Formula, Space group, Case, Theory, Remark, Aluminum-27 A-tensor principal value closest to zero [MHz], Intermediate-magnitude principal value of the ²⁷Al hyperfine tensor [MHz], Largest-magnitude principal component of A(²⁷Al) [MHz]
w-AlN, -, "Mg-Y pair (Mg_{Al}–Y_{Al}), charge +1, spin 1, about C1 symmetry, nucleus: Al with 4 N at 1.86 to 1.94 Å, 4.69 Å from the atom with the most spin", HSE06, the isotropic part lacks core polarization, -11.1, -13.8, -14.0
HfZrO4, Pc, "Al-Ga pair (Al_{Zr}–Ga_{Hf}), polar orthorhombic phase, Hf and Zr in alternate (001) planes, charge -1, spin 1/2, about C1 symmetry, nucleus: Al with 6 O at 1.92 to 2.00 Å, part of the defect, 1.95 Å from the atom with the most spin", HSE06, this charge is never the stable one; the isotropic part lacks core polarization, -22.4, -25.4, -25.7
α-Al2O3, R-3c, "Be atom occupying an Al lattice site (Be_{Al}), charge +1, spin 1, about C1 symmetry, nucleus: Al with 6 O at 1.84 to 2.02 Å, 1.98 Å from the atom with the most spin", HSE06, the isotropic part lacks core polarization, -11.2, -11.5, -12.7